hexagonal Sm3WO6Cl3 in P63/m was studied in r2SCAN+rVV10, where its bulk modulus K equals 117 GPa.
Within r2SCAN, hexagonal Ti2SnN in P63/mmc is found to have a bulk modulus K of 141 GPa.